Calculations on intermetallic Sr2RhAg [P21/m, no. 11] with DFT (r2SCAN) yield an elastic constant (C44) of 22.8 GPa, an elastic constant (C55) of 18.0 GPa, an elastic constant (C66) of 23.9 GPa, an elastic constant (C15) of 2.0 GPa, an elastic constant (C25) of -1.2 GPa and an elastic constant (C35) of -2.2 GPa.
Calculations on Ni3TeSe [P21/m] with DFT (r2SCAN) yield an elastic constant (C11) of 135 GPa, an elastic constant (C12) of 51.9 GPa, an elastic constant (C13) of 61.2 GPa, an elastic constant (C22) of 147 GPa, an elastic constant (C23) of 58.1 GPa and an elastic constant (C33) of 143 GPa.
With DFT (r2SCAN), we obtain for bcc Fe [Im-3m] an elastic constant (C11) of 225 GPa, an elastic constant (C12) of 153 GPa and an elastic constant (C44) of 99.6 GPa. Experiment gives Fe (Im-3m) a C11 of 241 GPa (α, 298 K), a C12 of 136 GPa (bcc, single crystal, 300 K, adiabatic) and a C44 of 117 GPa (298 K, ambient conditions).
Calculations on intermetallic YNi3ZnAl [P2/m, no. 10] with DFT (r2SCAN) yield an elastic constant (C44) of 63.8 GPa, an elastic constant (C55) of 61.7 GPa, an elastic constant (C66) of 68.2 GPa, an elastic constant (C15) of 7.6 GPa, an elastic constant (C25) of -13.0 GPa and an elastic constant (C35) of -0.4 GPa.
Calculations on intermetallic Y4RuIr [C2/c, no. 15] with DFT (r2SCAN) yield an elastic constant (C46) of 1.3 GPa.
Calculations on gadolinium tin oxide (Gd8Sn3O8) [C2/m, no. 12] with DFT (r2SCAN) yield an elastic constant (C46) of 2.7 GPa.
Calculations on intermetallic La2Pd4AgZn3 [P-4m2, no. 115] with DFT (r2SCAN) yield an elastic constant (C11) of 116 GPa, an elastic constant (C12) of 82.3 GPa, an elastic constant (C13) of 92.3 GPa, an elastic constant (C33) of 130 GPa, an elastic constant (C44) of 23.0 GPa and an elastic constant (C66) of 26.6 GPa.
Calculations on Ba2Rh3Sn [R-3m] with DFT (r2SCAN) yield an elastic constant (C11) of 133 GPa, an elastic constant (C12) of 45.8 GPa, an elastic constant (C13) of 67.5 GPa, an elastic constant (C33) of 172 GPa, an elastic constant (C44) of 25.3 GPa and an elastic constant (C14) of 5.4 GPa.
Calculations on gold niobium sulfide (AuNb2S6) [C2/m, no. 12] with r2SCAN+rVV10 yield an elastic constant (C44) of 28.6 GPa, an elastic constant (C55) of 16.6 GPa, an elastic constant (C66) of 9.7 GPa, an elastic constant (C15) of 5.2 GPa, an elastic constant (C25) of 2.3 GPa and an elastic constant (C35) of 18.1 GPa.
Calculations on Mg5Ni9P7 [P-6] with DFT (r2SCAN) yield an elastic constant (C11) of 245 GPa, an elastic constant (C12) of 97.1 GPa, an elastic constant (C13) of 103 GPa, an elastic constant (C33) of 209 GPa and an elastic constant (C44) of 54.2 GPa.
Calculations on C15H12CdN4O4 [P-1, no. 2] with r2SCAN+rVV10 yield an elastic constant (C24) of 1.0 GPa, an elastic constant (C25) of 6.6 GPa, an elastic constant (C26) of 4.1 GPa, an elastic constant (C34) of -4.7 GPa, an elastic constant (C35) of 4.7 GPa and an elastic constant (C36) of 5.3 GPa.
With DFT (r2SCAN), we obtain for intermetallic CaCu2Al9 [I41/amd, no. 141] an elastic constant (C11) of 127 GPa, an elastic constant (C12) of 70.7 GPa, an elastic constant (C13) of 65.4 GPa, an elastic constant (C33) of 109 GPa, an elastic constant (C44) of 29.3 GPa and an elastic constant (C66) of 42.9 GPa.